| Crystal | Case | Functional | Remark | Quadrupole coupling C_Q of ¹⁷O [MHz] |
|---|---|---|---|---|
| a-In$_2$O$_3$ | O atom (bonded to 4 In; 3.92 Å from the defect) at an O vacancy holding one H (charge -1; as H on metal; the missing O was bonded to 4 In; nearest metals In at 1.9 Å, In at 2.2 Å, In at 2.4 Å, In at 2.4 Å and In at 3.4 Å) | LAK on r2SCAN geometries | such values missed their lab check; a learned potential made the glass; it may ionize in a larger cell; metals trap two of the electrons, and in HSE06 such forms are almost never as stable as charge +1; includes a lasting rearrangement of the glass; the sign means little, as η is near 1 | -2.49 |